DFT results

Crystal  Symmetry  Functional  Lowest zone-centre optical mode frequency calculated with r2SCAN (negative if imaginary) [cm-1]  Highest q = 0 phonon frequency from the analytic part of the r2SCAN dynamical matrix [cm-1]  ω_min at cell-doubling q-points (r2SCAN, negative if imaginary) [cm-1]  Largest-magnitude imaginary frequency in the r2SCAN phonon spectrum (shown as negative, 0 if none) [cm-1]  max. phonon freq. (r2SCAN) [cm-1]
Ce1 O4 Ra2  I4/mmm  r²SCAN, harmonic  44  471  -82  -82  689